DFT results

Calculations on the band of the antisymmetric C-H stretch of CH3 bonded to Si (18 modes per cell) on trimethylsilylated amorphous SiO2 (2.1 OSiMe3 nm⁻², 2.1 OH nm⁻²) (slab model with a cell area of 1.5 nm²) with r²SCAN+rVV10 (remark: such values missed their lab check in r2SCAN+rVV10; one small patch, and a learned potential made the glass) yield a ν̃_harm of the band's lowest-wavenumber component of 3084 cm⁻¹ and an upper end of the band's harmonic frequency range of 3115 cm⁻¹. With r²SCAN+rVV10, we obtain for the band of the rock of NH2 bonded to Si (mixed with the bend of NH bonded to two Si; 7 modes per cell) at the reacting site before the step N-MoF5* + NH3 → N-MoF4(NH2)* + HF (earlier: MoF6 binds at N-H and loses F as HF; one surface proton had also moved) on β-Si3N4(0001) with 6.0 NH2 and 6.0 NH per nm² (1.5 nm² cell) (remark: such values missed their lab check in r2SCAN+rVV10; less sure, as it couples to atoms that were held) a ν̃_harm of the band's lowest-wavenumber component of 799 cm⁻¹, an upper end of the band's harmonic frequency range of 888 cm⁻¹, a ν̃_harm (E ⊥ surface) of 874 cm⁻¹ and a harmonic frequency ω as probed by a surface-parallel IR field of 841 cm⁻¹.